Calculated properties

1. TiWCo6 (P4/mmm), Hf-for-Ti substitution, 1 in every 4 substituted: PET-MAD-S 1.6 (machine-learned potential) substitution energy 0.35 eV
2. Ga3SbS4 (I4/mmm), Sn-for-Sb substitution, 1 in every 4 substituted: AM05 (remark: doubtful: it includes the strain energy of another functional's geometry) substitution energy -0.55 eV
3. SrNbO3 (C2/m), P-for-O substitution (4-fold site), 1 in every 18 substituted: LDA substitution energy 6.11 eV
4. TaSiC2 (P6_3mc), As-for-C substitution (next to 3 Si and 1 Ta), 1 in every 16 substituted: PBE substitution energy 0.96 eV
5. CdAl2HfO6 (P-3m1), Ag substituting for Cd, 1 in 4: PBE substitution energy 2.86 eV
6. tungsten (Im-3m), Mn substitutional, 1 in every 32 substituted: r2SCAN+rVV10 (remark: doubtful: it includes the strain energy of another functional's geometry) substitution energy 0.58 eV
7. WTi3C4 (R-3m), Hf-for-Ti substitution (site 2 of 2), 1 in every 12 substituted: MACE-MPA-0 (machine-learned potential) substitution energy 0.20 eV
8. HfSnSi2O8 (I-4m2), In-for-Si substitution (site 1 of 2), 1 in every 6 substituted: PBE (remark: doubtful: it includes the strain energy of another functional's geometry) substitution energy 7.55 eV
9. Cd2SnS2Se (I4mm), Al substituting for Sn, 1 in 5: r2SCAN (remark: doubtful: this method may have relaxed the cell to another structure than the given one) substitution energy -1.56 eV
10. Al6P2NAs3 (P31m), Sn-for-Al substitution (site 1 of 3), 1 in every 18 substituted: r2SCAN substitution energy 2.67 eV
11. Sb4Se3Te3 (P-1), Cl substituting for Se (6-fold site), 1 in 9: LDA substitution energy -0.59 eV
12. GaAl5N6 (Cm), O-for-N substitution (site 2 of 6), 1 in every 18 substituted: r2SCAN+D3(BJ)-ATM (remark: doubtful: it includes the strain energy of another functional's geometry) substitution energy 0.05 eV
13. B2AsSb (R3m), Ge-for-Sb substitution, 1 in every 7 substituted: r2SCAN (remark: doubtful: it includes the strain energy of another functional's geometry) substitution energy -0.14 eV
14. shandite-type Ni3Sn2S2, Te-for-S substitution, 1 in every 8 substituted: PET-OMat-S (machine-learned potential) substitution energy 0.98 eV
15. InGaNSb (R3m), Cd-for-Ga substitution, 1 in every 7 substituted: r2SCAN (remark: doubtful) substitution energy 1.10 eV
16. Hf3Ti3N4O6 (Amm2), P substituting for O (next to 1 Hf and 2 Ti), 1 in 18: r2SCAN (remark: doubtful) substitution energy 6.54 eV
17. Hf5GaSn3 (P63/mcm), Ti substituting for Hf (8-fold site), 1 in 20: PBE (remark: doubtful: it includes the strain energy of another functional's geometry) substitution energy 0.03 eV
18. HfPtSi2 (Pmn2_1), As-for-Si substitution (next to 3 Hf, 4 Pt and 3 Si), 1 in every 16 substituted: rev-vdW-DF2 (remark: doubtful: it includes the strain energy of another functional's geometry) substitution energy 0.78 eV
19. ZrMoS4 (R3m), Ta substituting for Zr, 1 in 4: rev-vdW-DF2 (remark: doubtful: it includes the strain energy of another functional's geometry) substitution energy 0.67 eV
20. WMo3N4 (P-3m1), Ti substituting for W, 1 in 4: PBEsol substitution energy -3.20 eV
21. WSi2C3 (P3m1), B substituting for C (site 4 of 6), 1 in 24: PBE substitution energy 1.45 eV
22. TaMoS4 (P-6m2), Nb-for-Ta substitution, 1 in every 4 substituted: PBE+D3(BJ) substitution energy -0.01 eV
23. antimony selenoiodide (P2_1/c), S-for-Se substitution, 1 in every 12 substituted: PET-OMAD-S+D3(BJ) (machine-learned potential) substitution energy -0.26 eV
24. Si2CGe (Pmm2), Ga substituting for Si (next to 2 Ge and 2 Si), 1 in 16: PBEsol substitution energy -0.31 eV